silicon (Si) in Fd-3m, compression ∥ [110], all other σij = 0
functional: r2SCAN
strain perpendicular to both the compression axis and [001] at 12% axial shortening: 1.5 %
strain perpendicular to both the compression axis and [001] at 14% axial shortening: 2.2 %
strain perpendicular to both the compression axis and [001] at 15% axial shortening: 2.9 %
strain perpendicular to both the compression axis and [001] at 16% axial shortening: 3.6 %